The (110) surface of Co1 Ni1 Pt2 [Pmmm] (thickness t = 6.4 Å) was studied in GGA-PBE, where its density of states within about 0.2 eV of the Fermi level equals 1.299 states/eV per atom, its spin polarisation near the Fermi level equals -63.93 % and its largest spin moment on one atom equals 2.004 μB. The (100) surface of Ge2 Ir1 Ni3 Si2 [I4mm] (thickness t = 6.9 Å) was studied in GGA-PBE, where its density of states within about 0.2 eV of the Fermi level equals 0.508 states/eV per atom. The (110) surface of ordered Ta$_{0.25}$Nb$_{0.75}$ [Fm-3m] (thickness t = 11.7 Å) was studied in WC+SOC, where its density of states within about 0.2 eV of the Fermi level equals 1.450 states/eV per atom. C1 S1 Tl2 V1 [P-6m2] was studied in r²SCAN, where its density of states within about 0.2 eV of the Fermi level equals 0.167 states/eV per atom, its spin polarisation near the Fermi level equals 43.08 % and its largest spin moment on one atom equals 1.046 μB. The (100) surface of tetragonal rutile vanadium dioxide (thickness t = 11.3 Å) was studied in GGA-PBEsol, where its density of states within about 0.2 eV of the Fermi level equals 0.465 states/eV per atom, its spin polarisation near the Fermi level equals 84.65 % and its largest spin moment on one atom equals 1.245 μB. calcium diazenide [I4/mmm] was studied in PBE+D4, where its density of states within about 0.2 eV of the Fermi level equals 0.438 states/eV per atom and its mean Fermi velocity equals 5.540 10⁵ m/s. Within GGA-PBE, a (110) film of PtAu (about 12 Å thick ({100} on the underlying cubic axes), with Hg for the outermost Au) (remark: doubtful) is found to have a density of states within about 0.2 eV of the Fermi level of 0.838 states/eV per atom. Within WC, Ag2 Cu1 Sb1 [Pmn2$_{1}$] is found to have a density of states within about 0.2 eV of the Fermi level of 0.243 states/eV per atom. Within DFT-LDA, a (0001) film of NbSi2 (about 9 Å thick, with Ti for the outermost Nb) is found to have a density of states within about 0.2 eV of the Fermi level of 0.768 states/eV per atom. Cd1 Cr1 Se2 [R3m] was studied in GGA-PBEsol, where its density of states within about 0.2 eV of the Fermi level equals 0.524 states/eV per atom, its mean Fermi velocity equals 2.958 10⁵ m/s, its spin polarisation near the Fermi level equals 100 % and its largest spin moment on one atom equals 3.580 μB. The (0001) surface of Au2 Cu1 [P-3m1] (thickness t = 13.3 Å) was studied in GGA-PBEsol, where its density of states within about 0.2 eV of the Fermi level equals 0.291 states/eV per atom. Within DFT-LDA, Ta2Te [P4/nmm] is found to have a density of states within about 0.2 eV of the Fermi level of 0.693 states/eV per atom. The (11-20) surface of PdCoOSe [R3m] (4.8 Å film) was studied in DFT-LDA, where its density of states within about 0.2 eV of the Fermi level equals 1.152 states/eV per atom. Within GGA-PBEsol, Co1 Cu3 [R-3m] is found to have a density of states within about 0.2 eV of the Fermi level of 0.663 states/eV per atom, a mean Fermi velocity of 4.226 10⁵ m/s, a spin polarisation near the Fermi level of -50.65 % and a largest spin moment on one atom of 1.579 μB. The (100) surface of Ge2 Ni1 Ru1 [P2$_{1}$] (thickness t = 4.8 Å) was studied in PBE+rVV10L, where its density of states within about 0.2 eV of the Fermi level equals 0.449 states/eV per atom. The (010) surface of Ge1 Mo1 Si5 W2 [Cm] (thickness t = 9.1 Å) was studied in r²SCAN, where its density of states within about 0.2 eV of the Fermi level equals 0.467 states/eV per atom. Within GGA-PBE, the (101) surface of L10 PdPt [P4/mmm] (4.6 Å film) is found to have a density of states within about 0.2 eV of the Fermi level of 2.183 states/eV per atom. Within RPBE, the (111) surface of Co [Fm-3m] (10.0 Å film) is found to have a density of states within about 0.2 eV of the Fermi level of 1.129 states/eV per atom, a spin polarisation near the Fermi level of -74.82 % and a largest spin moment on one atom of 1.733 μB. Within WC, W2MoSi6 [C2/m] is found to have a density of states within about 0.2 eV of the Fermi level of 0.085 states/eV per atom. Within GGA-PBE, the (010) surface of Bi1 Ga1 Zr2 [Amm2] (thickness t = 5.9 Å) is found to have a density of states within about 0.2 eV of the Fermi level of 1.095 states/eV per atom. A (110)-oriented film of Ga1 Pt1 (slab thickness of about 10 Å) was studied in GGA-PBEsol, where its density of states within about 0.2 eV of the Fermi level equals 0.369 states/eV per atom. Within DFT-LDA, As1 In1 Pt2 [Pmn2$_{1}$] is found to have a density of states within about 0.2 eV of the Fermi level of 0.289 states/eV per atom, a shear modulus (Hill average) of 42.17 GPa, a Young's modulus (Hill average) of 116.3 GPa, a Poisson's ratio (Hill average) of 0.379, a longitudinal speed of sound in a polycrystal of 3.965 km/s and a transverse speed of sound in a polycrystal of 1.749 km/s. Within GGA-PBE, the (010) surface of Pt2NiCd [C2/m] (6.9 Å film) is found to have a density of states within about 0.2 eV of the Fermi level of 1.391 states/eV per atom. The (11-20) surface of C2 Hf1 Nb1 [R-3m] (thickness t = 4.8 Å) was studied in GGA-PBEsol, where its density of states within about 0.2 eV of the Fermi level equals 0.551 states/eV per atom.